DFT results

| compound | symmetry | system | functional | remark | result |
|---|---|---|---|---|---|
| SiO₂/Si₃N₄ | - | N atom (bonded to 1 H at 1.01 Å and 2 Si at 1.71 to 1.75 Å; 5.1 Å from the defect's centre; 2.9 Å into the amorphous Si3N4 from the interface) at an N vacancy (charge -1; 5.8 Å into the amorphous Si3N4 from the interface) in a stack | HSE06 ΔSCF | atoms' shifts narrowly missed their lab check; one small model of the interface | defect-induced shift in the N 1s binding energy of the same atom -0.17 eV |
| non-crystalline InGaZnO₄ | - | O atom (bonded to 1 In, 1 Ga and 1 Zn; 3.10 Å from the defect) at an O vacancy (charge 0; the missing O was bonded to 2 Ga and 1 Zn; nearest metals Ga at 1.3 Å, Zn at 1.9 Å, Ga at 2.5 Å, Ga at 3.1 Å and Zn at 3.4 Å) | r2SCAN meta-GGA | such values missed their lab check; a learned potential made the glass | ¹⁷O QCC (C_Q) 4.25 MHz; electric field gradient asymmetry parameter 0.45 |
| hexagonal AlN | P6₃mc | Tl substituting for Al at the I2 intrinsic stacking fault on (0001), q = 0 | r2SCAN meta-GGA | - | thallium Bader net charge at the nearest site to the fault plane 1.09 e; shortest interatomic distance from Tl at the site adjacent to the fault plane (closest site) 2.159 Å; QTAIM charge of Tl at a site remote from the fault 1.14 e; d_NN(Tl) far from the fault 2.159 Å; relaxation volume at a bulk-like site far from the fault plane 11.4 Å³ |
| amorphous In-Zn-O with In:Zn = 1:1 | - | O atom (of a hydroxyl; neighbours Zn at 2.06 Å (which has 4 O), In at 2.28 Å (6 O), In at 2.29 Å (6 O); H at 0.972 Å; 0.97 Å from the defect) at interstitial H (charge +1; as a hydroxyl; nearest metals Zn at 2.5 Å, In at 2.6 Å, In at 2.6 Å, Zn at 2.6 Å and Zn at 2.9 Å), broadened by 1 eV, energy scale aligned to the experimental peak of ZnO | LAK with a full core hole on r2SCAN geometries | not checked against measurements; a learned potential made the glass; includes a lasting rearrangement of the glass | absolute height of the 1st of 2 peaks in the oxygen K-edge absorption spectrum 1.58 Mb; O K-edge absorption cross section at the 2nd of 2 peaks 0.95 Mb |
| bare W(110) slab | - | MoCl5 adsorbed on a full inhibitor layer of benzaldehyde (bound by benzaldehyde → C7H5O* + ½ H2; 2.0 per nm²), less one molecule per cell,, A = 1.48 nm² per cell | transition-state theory on r2SCAN+rVV10 | not checked against measurements; with estimated vibrations | Arrhenius E_a for molecular desorption at 400 °C 6.67 eV; log10 A (s⁻¹), molecular desorption, 400 °C 18.7; log10(k_des/s⁻¹) for molecular desorption at 250 °C -45.6; log10(k_des/s⁻¹) for molecular desorption at 400 °C -31.3; log10(k_des/s⁻¹) for molecular desorption at 550 °C -22.2 |
| gaseous Hf(NMe2)3(OiPr)⁺ | - | doublet, cation of: tris(dimethylamido)(isopropoxo)hafnium | ωB97X-D3(BJ) | - | shortest Hf–N bond length (central atom to ligand) 2.000 Å; longest center-to-ligand Hf–N distance 2.244 Å; d(Hf–O) 1.904 Å; smallest ∠(N–Hf–N) 100 degrees; max. bond angle N-Hf-N 115 degrees; minimum N-Hf-O angle 105 degrees |
| amorphous phase of In-Ga-Zn-O with 1:1:2 cation stoichiometry | - | Zn atom (bonded to 4 O; 3.62 Å from the defect) at interstitial H (charge -1; as H on metal; nearest metals Zn at 1.8 Å, In at 1.9 Å, Zn at 2.9 Å, Ga at 3.0 Å and Zn at 3.2 Å) | LAK on r2SCAN geometries | such values missed their lab check; a learned potential made the glass; usually not the lowest form at this charge | zinc-67 quadrupolar coupling C_Q 27.8 MHz |
| a single Ir adatom at a B step (with a triangular microfacet), with Ag in every second site of its edge, of Ir(111) | - | - | transition-state theory on r2SCAN+rVV10 | this method missed its lab check on barriers; the adatom is metastable, as it's lower once it enters or rearranges the surface; the added element's arrangement is assumed; the prefactor is assumed, and may be tenfold off | rate constant k(25 °C) per path for descent of the step by the exchange mechanism 11000 s⁻¹; rate constant k(100 °C) per path for descent of the step by the exchange mechanism 510000 s⁻¹; rate constant k(250 °C) per path for descent of the step by the exchange mechanism 4.2e+07 s⁻¹; rate constant k(400 °C) per path for descent of the step by the exchange mechanism 4.9e+08 s⁻¹ |
| charge-compensated La/Ga co-doped polar orthorhombic ZrO₂ (Pca2_1) with La on 6.25% and Ga on 6.25% of cation sites and vacancies on 3.12% of O sites | - | stress-free, Zr₂₈La₂Ga₂O₆₂ SQS supercell, one configuration | r2SCAN+rVV10 | the polar phase is strongly distorted | ECN of La 7.3; mean bond distance of La to its bonded neighbours 2.427 Å; ECN of Zr 6.3; mean bond distance of Zr to its bonded neighbours 2.134 Å; ECN of Ga 4.6; mean bond distance of Ga to its bonded neighbours 1.940 Å |
| amorphous phosphosilicate with a 1:8 phosphorus-to-silicon atom ratio (represented by Si₃₂P₄O₇₄) | - | reaction P-O + HF → P-F + H-O of one molecule with one P-O bond, one scissile bond (1.58 Å, chosen for a low TS), attacked P center bound to 4 O, leaving-group O to 1 P and 1 Si at 137° to the scissile bond | r2SCAN+rVV10 | not checked against measurements; the glass is a bond-switching model | relative energy ΔE of the reactant complex (free gas + empty glass = 0) -0.80 eV |
| antipolar o-ZrO₂ (010) film (Pbca, freestanding, 6 cation layers thick) | - | planes indexed using lattice constants 10.1, 5.3, 5.1 Å, after adsorption of 5 H₂O on each face of the 51 Å² cell | r2SCAN+rVV10 | not checked against measurements | surface excess stress parallel to the cell edge of length 5.08 Å (positive values indicate tension) -2.15 N/m; surface stress perpendicular to the 5.08 Å cell edge (tensile positive) -0.30 N/m; absolute in-plane shear surface stress parallel to the 5.08 Å cell edge 0.05 N/m |
| HCOOH + O → HCOO + OH reaction with all species adsorbed on Mo(110) | - | - | optB88-vdW//rev-vdW-DF2 | the same calculation in rev-vdW-DF2 missed its lab check | activation barrier with respect to the separately adsorbed reactants 0.32 eV |